* amorphous InGaZnO4 capped with amorphous SiO2 (model no. 2), W on Ga's site with added H (charge +4; 5.9 Å into the amorphous InGaZnO4 from the interface; nearest its centre are O at 1.6 Å, O at 1.8 Å and H at 2.1 Å) in a stack: PBEsol on HSE06 geometries (remark: atoms' shifts narrowly missed their lab check; one small model of the interface; includes a wider rearrangement of the stack) initial-state In 3d binding-energy shift caused by the defect (one atom 2.9 Å from the defect's centre) 0.48 eV, initial-state O 1s binding-energy shift caused by the defect (one atom 3.2 Å from the defect's centre) 0.42 eV, initial-state O 1s binding-energy shift caused by the defect (one atom 3.4 Å from the defect's centre) 0.60 eV, initial-state O 1s binding-energy shift caused by the defect (one atom 3.5 Å from the defect's centre) -0.56 eV, initial-state O 1s binding-energy shift caused by the defect (one atom 3.8 Å from the defect's centre) 0.50 eV, initial-state In 3d binding-energy shift caused by the defect (one atom 3.9 Å from the defect's centre) 0.31 eV
* a-Al2O3 on a-InGaZnO4, Ga vacancy with added 2 H (charge +1; 2.0 Å into the amorphous InGaZnO4 from the interface; nearest its centre are H at 1.4 Å, O at 1.5 Å and O at 1.6 Å) in a stack: PBEsol on HSE06 geometries (remark: atoms' shifts narrowly missed their lab check; one small model of the interface; includes a wider rearrangement of the stack; a lower structure may be missing) initial-state In 3d binding-energy shift caused by the defect (one atom 3.5 Å from the defect's centre) -0.31 eV, initial-state O 1s binding-energy shift caused by the defect (one atom 3.6 Å from the defect's centre, the lower in value of 2 sorts there) 0.11 eV, initial-state O 1s binding-energy shift caused by the defect (one atom 3.6 Å from the defect's centre, the higher in value of 2 sorts there) 0.25 eV, initial-state O 1s binding-energy shift caused by the defect (one atom 3.8 Å from the defect's centre) 0.13 eV, initial-state O 1s binding-energy shift caused by the defect (one atom 4.0 Å from the defect's centre) 0.02 eV, initial-state O 1s binding-energy shift caused by the defect (one atom 4.1 Å from the defect's centre) 0.57 eV